First-principles data

AgAl5 [P2/m]
functional: PBE
atomic volume: 17 Å³/atom

Ag-Cu-Sn compound Ag4Cu3Sn3 [#38], at 10 GPa
functional: PBEsol
calculated band-gap energy: 0.0 eV

Zr4C3N [#166]
functional: PBE
atomic volume: 13 Å³/atom

La-Pb compound La5Pb3 [#193]
functional: revPBE
calculated band-gap energy: 0.0 eV